Simulation summary

Task: estimate the r2SCAN+rVV10 result for I3SrTl (No. 63).
Answer: mean Bader atomic volume of thallium 33.3 Å3, mean Bader atomic volume of strontium 20.3 Å3 and mean Bader atomic volume of iodine 52.3 Å3

Q: What does r2SCAN give for Sn<sub>2</sub>GaPd<sub>3</sub> (Cmcm)?
A: The palladium 4d density of states at the Fermi energy per eV per palladium atom is 0.19, the gallium 4s density of states at the Fermi energy per eV per gallium atom is 0.065, the gallium 4p density of states at the Fermi energy per eV per gallium atom is 0.26, the tin 5s density of states at the Fermi energy per eV per tin atom is 0.059 and the tin 5p density of states at the Fermi energy per eV per tin atom is 0.46.

Q: What does r2SCAN+rVV10 give for C<sub>16</sub>H<sub>14</sub>K<sub>2</sub>N<sub>6</sub>O<sub>5</sub> (C2)?
A: The minimum oxygen–hydrogen bond distance d<sub>min</sub> is 0.98 Å, the minimum carbon–hydrogen bond distance d<sub>min</sub> is 1.08 Å, the minimum carbon–oxygen bond distance d<sub>min</sub> is 1.25 Å, the N–N nearest-neighbor distance is 1.30 Å, the minimum carbon–nitrogen bond distance d<sub>min</sub> is 1.36 Å and the minimum potassium–oxygen bond distance d<sub>min</sub> is 2.68 Å.

Q: What does HSE06 give for PbRb<sub>2</sub>Br<sub>4</sub> (Pbam)?
A: The computed minimum direct band gap is 4.11 eV, the computed energy gap including spin-orbit interaction is 3.15 eV and the computed min. direct gap (incl. SOC) is 3.49 eV.